DFT results

r²SCAN+rVV10 predicts that the reaction SiH3(NiPr2) → C6H16NSi* + H* (by C-H scission; SiH3(NiPr2) = (diisopropylamino)silane) at a full inhibitor layer of butanethiol (bound by BuSH → C4H9S* + ½ H2; 6.1 per nm²), less one molecule per cell, on bare Cu(111) (1.48 nm² cell) has a Bader charge of the reacting Cu atom at the transition state of 0.07 e, a Bader charge of the reacting C atom at the transition state of 0.44 e and a Bader charge of the reacting H atom at the transition state of -0.23 e.